With r2SCAN+rVV10, we obtain for a full inhibitor layer of (dimethylamino)dimethyl(octyl)silane (bound by SiMe2(nOct)(NMe2) → SiC12H28N* + ½ H2) on bare Ru(0001) surface (1.9 molecules per nm² in a 1.57 nm² surface cell) (remark: a molecule has in effect broken) a mean d(C-Ru) of the bonds to the surface of 2.22 Å, a mean d(N-Ru) of the bonds to the surface of 2.31 Å, a mean d(Si-Ru) of the bonds to the surface of 2.39 Å, a Bader charge of the largest adsorbed moiety of a molecule, averaged over the molecules of -0.38 e and a supercell dipole moment change from the uninhibited surface, positive when the positive end points to the vacuum of 1.71 e Å.